Calculated properties

PBE+D3(BJ) gives SnVTiS₆ (space group Cm, no. 8) an average layer-to-layer distance of 5.505 Å.
PBE+D3(BJ) gives SnTiHf₂S₈ (space group Cm, no. 8) an average layer-to-layer distance of 5.725 Å.